Computed values

Co5Ni [P4/mmm]; r2SCAN; softest optical mode frequency at q = 0 (negative if unstable): 119.2 1/cm
Pd2AgZn [Fm-3m], at 16 GPa; BEEF-vdW; softest optical mode frequency at q = 0 (negative if unstable): 166.8 1/cm
PtCu2 [Fm-3m]; HSE12s; softest optical mode frequency at q = 0 (negative if unstable): 165.8 1/cm
CdSn2O5 [Cmcm]; SevenNet-l3i5 (machine-learned potential); softest optical mode frequency at q = 0 (negative if unstable): 64.60 1/cm
Ca10CuAg [I4/mmm], -2.4% biaxial strain in the (110) plane; PBEsol; softest optical mode frequency at q = 0 (negative if unstable): 47.57 1/cm
V4ZnC2Sb [P-6m2]; PBEsol; softest optical mode frequency at q = 0 (negative if unstable): 84.92 1/cm; phonon-limited in-plane resistivity ρab at room temperature: 83.69 μΩ-cm; c-axis ρe-ph at room temperature: 102.4 μΩ-cm; λ: 0.731; electronic MFP λe (T = 300 K): 1.773 nm
HgSnF6 [R-3], on the lattice of HgPbF6; PBEsol; softest optical mode frequency at q = 0 (negative if unstable): 76.02 1/cm; average high-frequency dielectric constant: 2.579; isotropically averaged refractive index n(λ → ∞): 1.606; Δn (ne − no): 0.048
TaPd2 [Immm], -1.5% biaxial strain in the (100) plane; SevenNet-l3i5 (machine-learned potential); softest optical mode frequency at q = 0 (negative if unstable): 98.24 1/cm
WVN2 [P-6]; PBEsol; softest optical mode frequency at q = 0 (negative if unstable): 167.1 1/cm; phonon-limited in-plane resistivity ρab at room temperature: 13.47 μΩ-cm; c-axis ρe-ph at room temperature: 10.14 μΩ-cm; λ: 0.385; electronic MFP λe (T = 300 K): 7.238 nm
SiO2 [P21/c], +0.75% biaxial strain in the (100) plane; PBEsol; softest optical mode frequency at q = 0 (negative if unstable): 20.60 1/cm; average high-frequency dielectric constant: 2.235; isotropically averaged refractive index n(λ → ∞): 1.495 [lab value: unstrained SiO2 (phase not stated): electronic permittivity = 2.3 (square of refractive index); unstrained SiO2 (tridymite): refractive index = 1.47 (at 589 nm)]
antifluorite Li2Te, -1% biaxial strain in the (001) plane; HSE06; softest optical mode frequency at q = 0 (negative if unstable): 258.1 1/cm
Hg2Cd3S4Se [R3m], +2% biaxial strain in the (0001) plane; Stillinger-Weber (force field); softest optical mode frequency at q = 0 (negative if unstable): 38.47 1/cm